silicon-I, pair made of an Al substitutional and C at an interstitial site, μ_tot(q = +1) = 0 μB, μ_tot(q = 0) = 1 μB, q = +1 in a metastable atomic configuration by DD-r2SCAN (remark: the same atoms are lower as another defect; one charge would lose its carrier to a band; such barriers missed their lab check, and real ones can be far lower) → hole capture barrier E_b (classical, CCD, initial charge state q = 0) 0.13 eV, hole capture barrier from Marcus theory (initial charge state 0) 0.13 eV
cubic Mo3Al in Pm-3n, structure type Cr3Si, tensile axis ∥ [100], other σ_ij = 0 by r2SCAN meta-GGA (remark: past the first instability in r2SCAN) → [010] lateral strain at a longitudinal tensile strain of 35% -4.9 %
4H-SiC(11-20) + 7.5 HF/nm² (adsorbed on the bare surface), reaction HF(g) → HF(surface, split or whole), 1.07 nm² slab cell by r2SCAN+rVV10 (remark: this method missed its lab check on metals) → average reaction energy from zero to this coverage -4.10 eV, mean energy change of the reaction on going from 3.7 nm⁻² to this coverage -4.09 eV
C in Fd-3m, Hf on C's site, charge +1, spin 1/2, about Cs symmetry, nucleus: C with 4 C at 1.48 to 1.57 Å, 3.28 Å from the atom with the most spin, mean of 2 alike by HSE06 hybrid DFT → ¹³C isotropic hyperfine parameter a_iso 10.1 MHz, ¹³C anisotropic hyperfine parameter b (A∥ = a + 2b) 0.68 MHz, spin density integrated over the atom's Voronoi cell 0.005 electrons, N_s↑ − N_s↓ in the atom's PAW sphere 0.001 electrons, p-orbital spin population in the atom's PAW sphere 0.002 electrons
orthorhombic Ca2Pt2Cd in Immm, (101) single crystal, transport along [11-1], fully diffuse surface scattering (p = 0) by r2SCAN + a Boltzmann size-effect model (remark: not checked against measurements; its bulk resistivity comes from a calculation that missed its lab check) → line resistivity at 295 K (5 nm CD, aspect ratio 1) 52.0 uOhm cm, line resistivity at 295 K (10 nm CD, aspect ratio 1) 31.7 uOhm cm, line resistivity at 295 K (20 nm CD, aspect ratio 1) 21.4 uOhm cm
diamond-cubic Ge in Fd-3m, Ag on Ge's site, at the measured lattice, charge -2, spin 1/2, about Cs symmetry, nucleus: Ge with 4 Ge at 2.45 to 2.46 Å, 6.09 Å from the atom with the most spin, mean of 2 alike by DD-PBE0 on HSE06 geometries (remark: probably depends on the cell's size; sensitive to the k-mesh) → spin density integrated over the atom's Voronoi cell 0.033 electrons
wurtzite zinc oxide in P6_3mc, pair made of a Cu atom occupying a Zn lattice site and a Ga atom occupying a Zn lattice site, charge +1, spin 1/2, about C1 symmetry, nucleus: Cu with 4 O at 1.91 to 2.20 Å, part of the defect and with the most spin by r2SCAN on HSE06 geometries (remark: not checked against measurements) → C_Q(⁶³Cu) 100 MHz
hydroxylated α-cristobalite SiO2(101) (single silanols, 4.9 OH/nm²), band of the Si-O stretch of O bonded to Hf and Si (mixed with the Hf-O stretch of O bonded to Hf and Si; the higher in wavenumber of 2 such; one mode per cell) at the reacting site after the step Hf-O-H* + SiMe3(NMe2) → Hf-O-SiMe3* + HNMe2 (earlier: HfCl4 binds at O-H and loses Cl as HCl, then H2O replaces the grafted group's Cl with OH, releasing HCl (three times)), 1.6 nm² per periodic cell by DFT (PBEsol) (remark: such values missed their lab check in r2SCAN+rVV10; another conformer than in r2SCAN+rVV10; the product may have lower forms) → harmonic vibrational wavenumber ν̃ 1040 cm⁻¹
S at the Σ9 (114)[1-10] symmetric tilt grain boundary in fcc Ir, interstitial, 3.19 solute atoms per nm² by PBEsol + Landauer transport (remark: the same calculation in r2SCAN missed its lab check on pure metals' clean boundaries; a lower structure may exist; the solute changed the boundary's structure; may not be converged) → added area-specific resistance vs. the undoped boundary 0.131 fΩ m², specific resistance (resistance × area) 0.674 fΩ m², R̄ 58.2 %, area-normalised Landauer conductance, G/A 0.8633 ×10¹⁵ S/m²
hydroxylated monoclinic HfO2(-111), with 2.3 terminal OH and 2.3 bridging OH per nm², N atom (in C4H13N2OSn; bonded to 2 C and Sn, and to Hf of the surface) of the adsorbed product of the step O-Sn(NMe2)3* + H2O → O-Sn(NMe2)2(OH)* + HNMe2 (earlier: Sn(NMe2)4 binds at O-H and loses NMe2 as HNMe2), coverage 0.76 per nm² by r2SCAN on r2SCAN+rVV10 geometries (remark: the product may have lower forms) → Bader atomic charge q(N) in the electronic ground state -1.25 e, QTAIM charge of N in the presence of the core hole, including the hole's charge -1.19 e, ΔN_Bader of the adsorbate (core-hole state minus ground state, overestimates charge transfer) 0.23
electron attachment to an isolated Ti(GeH3)Cl3 molecule with dissociation into neutral TiCl3 and the GeH3⁻ anion by CCSD(T)//ωB97X-D3(BJ) (remark: not checked against measurements; some of this molecule's thresholds have a large triples correction) → reaction threshold energy from thermochemistry at 0 K 0.18 eV
bare Cu(100), O atom (bonded to C, and to Cu of the surface; accepting an H bond from O) of intact adsorbed acetylacetone (enol), coverage 0.99 per nm² by r2SCAN ΔSCF on r2SCAN+rVV10 geometries (remark: not checked against measurements) → core-level O 1s binding-energy shift (relative to O bonded to C in gaseous Hacac, after adding the adsorbate-free surface's work function) -1.87 eV, initial-state part of the O 1s shift (relative to O bonded to C in gaseous Hacac, after adding the adsorbate-free surface's work function) 1.04 eV, final-state (screening) part of the O 1s shift (relative to O bonded to C in gaseous Hacac, after adding the adsorbate-free surface's work function) -2.91 eV
HfO2 on Si(001), Si atom (bonded to 3 Si at 2.31 to 2.36 Å and 1 Sb at 2.62 Å; bonded to the added Sb; 2.0 Å into the Si from the interface) at a Si dangling bond (backed by two Si and one O) with Sb in place of the Si (charge 0; 0.1 Å into the Si from the interface) in a stack by HSE06 ΔSCF (remark: atoms' shifts narrowly missed their lab check; one small model of the interface; the frozen core made Si's shifts 12% too large in test molecules) → Si 2p binding energy shift with respect to the same atom without the defect 0.13 eV
NH2/H-terminated AlN(10-10) (one NH2 on each top-layer Al, one H on each top-layer N), N atom (in C3H10AlN2O; bonded to 2 H and N; accepting 2 H bonds from N) of the adsorbed product of the step N-AlMe(OiPr)* + N2H4 → N-Al(OiPr)(NHNH2)* + CH4 (earlier: AlMe2(OiPr) monomer binds at N-H and loses Me as CH4), θ = 1.08 nm⁻² by PBEsol ΔSCF on r2SCAN+rVV10 geometries (remark: its lab check passed, but had no case like this; the product may have lower forms) → N 1s core-level binding energy (CLBE, from the surface's pre-adsorption vacuum level, aligned to one measured peak) 404.41 eV, N 1s binding energy shift relative to the substrate peak 3.47 eV
monolayer AlGaS2Se in the α-In2Se3 structure (bottom to top: S-Al-Se-Ga-S), polar phase with the 4-coordinated metal on the bottom, coherent switching at fixed cell from the state with the 4-fold metal below and 6-fold above, s: path length over all atoms by r2SCAN+rVV10 (remark: not checked against measurements) → vertical position of the middle anion relative to the mean of the two metal heights (positive up) at s = 0.33 Å 0.30 angstrom, vertical position of the middle anion relative to the mean of the two metal heights (positive up) at s = 0.72 Å 0.27 angstrom, vertical position of the middle anion relative to the mean of the two metal heights (positive up) at s = 1.06 Å 0.24 angstrom, vertical position of the middle anion relative to the mean of the two metal heights (positive up) at s = 1.46 Å 0.17 angstrom, vertical position of the middle anion relative to the mean of the two metal heights (positive up) at s = 1.72 Å 0.12 angstrom, vertical position of the middle anion relative to the mean of the two metal heights (positive up) at s = 2.07 Å 0.04 angstrom
H3O⁺-mediated Si–O bond hydrolysis in SiF3–OSi(OH)3 (SiO2 cluster model) in aqueous solution, 2 additional explicit waters, etchant concentration 1 mol/L, associative mechanism, alternative to the lowest-energy path located by ωB97M-V/SMD//B3LYP-D4 (remark: this method missed its lab check; probably too high, as the hydronium must stay beside the bond) → Gibbs energy of activation at 25 °C taken as the largest increase from the reactants or any preceding minimum 73.9 kJ/mol
an extra F atom in amorphous Ta2N, in one cell, at the most stable site, with nearby atoms Ta 2.07, Ta 2.09, Ta 2.51 Å away, without zero-point energy by RPBE on rescaled r2SCAN geometries (remark: not checked against measurements; a site's energy may be too low, if the glass itself settled; a most stable site has a host atom moved to another place, and a lower one may have been missed; a learned potential made the glass) → dissolution energy per atom from gaseous F2 at the most stable site -3.09 eV
amorphous In-Ga-Zn oxide (In:Ga:Zn = 1:2:1), O atom (neighbours Ga at 1.80 Å (which has 4 O), Ga at 1.89 Å (5 O), Ga at 1.97 Å (5 O)), defect-free, quenched sample 8, 1 eV broadening, energy scale calibrated to ZnO's measured peak by r2SCAN with a full core hole (remark: not checked against measurements; a learned potential made the glass) → peak absorption cross section at the oxygen K edge (1st peak out of 3) 1.07 Mb, O K-edge XAS peak cross-section (peak 2 of 3) 0.72 Mb, maximum cross-section of the 3rd of 3 peaks in the O K-edge absorption spectrum 0.53 Mb
polar orthorhombic HfO2 (space group 29) with cation-site Lu at 6.25% and compensating O vacancies on 1.56% of the O sublattice, Hf30Lu2O63 SQS (one configuration), (111) film, in-plane strain 0% biaxial, single domain, long axis labelled 1, polarization axis labelled 3 with its sense taken from the fluorite parent by r2SCAN+rVV10 (remark: not checked against measurements) → piezoelectric modulus d33,f of a laterally clamped film along the surface normal -1.55 pm/V
SiHCl3* → SiCl3* + H* on Si-terminated C54-TiSi2(111) with 17.6 Ti/nm² preadsorbed, slab cell with a surface area of 1.36 nm² by r2SCAN+rVV10//rev-vdW-DF2 (remark: the same calculation in rev-vdW-DF2 missed its lab check on clean surfaces' barriers; the program warned about an electronic state; no saddle, as the path falls straight to the products; a reactant or product has no intact minimum; further bonds break past the saddle) → barrier along the proposed path, relative to the gas-phase reactant -0.43 eV
the aqueous equilibrium [Co(C2H3O2)2(H2O)4] + C2H3O2⁻ ⇌ [Co(C2H3O2)3(H2O)3]⁻ + H2O, ligand, in any protonation state: acetate by r2SCAN-D4/SMD//B3LYP-D4 with no outer waters (remark: the same calculation in ωB97M-V/SMD missed its lab check; the method's mean absolute error on like measurements is 10.1 log units) → log K for binding at 25 °C 5.1
α-Ga2O3 (R-3c) with Zr on 3.12% of the Ga sites (1.3×10²¹ cm⁻³), periodic array of neutral dopants, at the undoped r2SCAN lattice, no spin-orbit coupling by r2SCAN meta-GGA (remark: the same calculation in HSE06 missed its lab check) → calculated bandgap shift upon doping, measured between the host-like band edges 0.127 eV
clean Ru(0001) single-crystal surface, ordered monolayer of the carboxylic acid C12H22O2 (R-COOH → RCOO* + ½ H2, R = undec-10-enyl), 5.29 molecules per square nanometre, with 1 in the computational cell by optB88-vdW on rev-vdW-DF2 geometries (remark: not checked against measurements) → energy change per molecule on reaction of the gas with the uncoated surface (negative if energy is released) -2.51 eV
sixfold-coordinated site on the α-AlF3 (01-12) surface, reaction Al(acnac)3* → Al vacancy + Al(acnac)3(g) (acnac = 4-iminopent-2-en-2-olate) at a top Al atom (originally bonded to 6 F), 1.92 nm² slab cell by RPBE//r2SCAN+rVV10 (remark: not checked against measurements; a state may be metastable; crowded by its periodic images) → E_des(etch product) -0.80 eV
deposition of solid Ni from gaseous Ni(CH2CHCH2)2 and H2O by Ni(CH2CHCH2)2 + 12 H2O → Ni + 6 CO2 + 17 H2, with all other species gaseous by CCSD(T) with measured sublimation enthalpies → change in enthalpy on reaction, ΔH, at 298 K 4.19 eV
reaction Si2Cl6* → 2 SiCl3* on Si-terminated tetragonal MoSi2(112) precovered with 3.2 N(CH3)2 per nm², slab cell with a surface area of 1.24 nm² by optB88-vdW//rev-vdW-DF2 (remark: the same calculation in rev-vdW-DF2 missed its lab check on clean surfaces' barriers; the clean surface's value is doubtful; DFT didn't follow the whole path; further bonds break past the saddle) → ΔΔE_TS (covered − clean, each vs. gas phase) 1.06 eV
intermediate in the oxidative addition reaction Ru(CH2CHCH2)2 + SiH2Cl2 → Ru(CH2CHCH2)2(SiH2Cl)Cl in the gas phase, spin multiplicity 1, containing both the breaking and the forming bonds by PBE0-D3(BJ)//ωB97X-D3(BJ) (remark: not checked against measurements) → ΔH(298 K) relative to separated reactants -150.0 kJ/mol
Si-Si bond cleavage in Si(SiH3)F2-SiH3 (a cluster model of silicon) by OH⁻ in aqueous solution, no added explicit water, 1 mol L⁻¹ etchant, associative reaction path by r2SCAN-D4/SMD//B3LYP-D4 (remark: this method missed its lab check; in ωB97M-V/SMD it lies below a neighboring minimum, so is no barrier from that side; with so few waters the separated reactants lie too high, so the etchant seems too reactive) → G_rel of the 3rd TS (H transfer, T = 25 °C, zero at separated reactants) -100.4 kJ/mol
the aqueous equilibrium [Hg(C2H3N3)(H2O)5]²⁺ + C2H3N3 ⇌ [Hg(C2H3N3)2(H2O)3]²⁺ + 2 H2O, ligand, in any protonation state: 1,2,4-triazole by PBE0-D3(BJ)/SMD//B3LYP-D4 with no outer waters (remark: the same calculation in ωB97M-V/SMD missed its lab check; the method's mean absolute error on like measurements is 10.0 log units; a structure keeps a stray imaginary mode) → log K for binding at 25 °C 7.7
amorphous In-Ga-Zn oxide (In:Ga:Zn = 1:3:6), O atom (bonded to 2 Ga and 1 Zn; 3.15 Å from the defect) at an O vacancy holding one H (charge -1; as H on metal; the missing O was bonded to 4 Zn; nearest metals Zn at 1.6 Å, Zn at 1.8 Å, Zn at 1.8 Å, Zn at 2.3 Å and Zn at 3.1 Å) by r2SCAN meta-GGA (remark: not checked against measurements; a learned potential made the glass; metals trap two of the electrons, and in HSE06 such forms are almost never as stable as charge +1; without the cell's charged background, about 0.2 eV higher per unit of positive charge; with the core hole its sign may differ) → initial-state chemical shift of the O 1s binding energy from its mean in the defect-free film -0.06 eV, initial-state chemical shift of the O 1s XPS binding energy from the same atom's defect-free value -0.34 eV
amorphous 4:1:1 indium-gallium-zinc oxide, In atom (bonded to 5 O and 1 H; to 6 O without the defect; 2.40 Å from the defect) at an O vacancy holding one H (charge +1; as H on metal; the missing O was bonded to 2 In and 1 Ga; nearest metals Ga at 1.7 Å, In at 2.4 Å, In at 2.6 Å, In at 3.3 Å and In at 3.6 Å) by r2SCAN meta-GGA (remark: not checked against measurements; a learned potential made the glass; without the cell's charged background, about 0.2 eV higher per unit of positive charge; with the core hole its sign may differ) → initial-state chemical shift of the In 1s binding energy from its mean in the defect-free film 0.24 eV, initial-state chemical shift of the In 1s XPS binding energy from the same atom's defect-free value 0.39 eV
O vacancy with added 2 H near the interface of amorphous Al2O3 on ZnO(11-20), d_int = 0.5 Å (in ZnO, from interface #1) by r2SCAN meta-GGA (remark: one site in one model; this method missed its lab check) → O–H bond length in charge state +2 1.009 angstrom, harmonic O-H stretch wavenumber, charge state +2 2871 cm⁻¹, anharmonic ν(O-H), q = +2 2380 cm⁻¹, harmonic O-D bond-stretching wavenumber, charge state q = +2 2090 cm⁻¹, anharmonic O-D stretch wavenumber at charge state +2 1843 cm⁻¹